First-principles data

formula, space group, theory, B_0 [GPa]
PbCaBa2O, No. 123, revPBE+D3(BJ), 39